Simulation summary

r2SCAN run on α-molybdenum diboride (P6/mmm, no. 191) finished: Debye temperature from elastic constants = 767.0 K [experiment: MoB2 (phase not stated): Debye temperature 534 K (calorimetric, low temperature, acoustic modes only convention, low-temperature heat capacity)]
PBE+rVV10L run on cobalt (Fm-3m, no. 225) finished: Debye temperature from elastic constants = 515.4 K [experiment: Debye temperature 410 K (cubic)]
PET-MAD-S 1.6+D3(BJ) (machine-learned potential) run on Ga4PAs2Sb (Cm, no. 8) finished: Debye temperature from elastic constants = 320.9 K
PBEsol run on NaGe2 (P-3m1) finished: Debye temperature from elastic constants = 240.0 K
PBE run on Al3PAs2 (P3m1, no. 156), constrained to the Ga3PAs2 lattice finished: Debye temperature from elastic constants = 424.2 K
LDA run on MgHgS2 (R3m, no. 160) finished: Debye temperature from elastic constants = 212.3 K
PBE run on CaAl2 (P6/mmm, no. 191), starting from the P6/mmm structure finished: Debye temperature from elastic constants = 469.8 K
PBE run on HgZnS2 (P3m1, no. 156) finished: Debye temperature from elastic constants = 223.9 K